Al migration along Si²⁺–O–Ge (Ge on the Si⁴⁺ site) at the Si(001)/SiO2 interface (model B, across 21, Si–O–Si bond angle 150°)
functional: r2SCAN (VASP, relaxed, arrangements: 3)
energy change in the hop: -0.765 eV
migration barrier: 0.484 eV

O/Os(1 ML)/Ir/Os(0001) system subjected to +4% strain
functional: HSE06 (our DFT code)
O adsorption energy at 1/4 ML: -3.11 eV
O adsorption energy from 1/4 to 1/2 ML: -2.35 eV
change in work function at 1/4 ML: -0.08 eV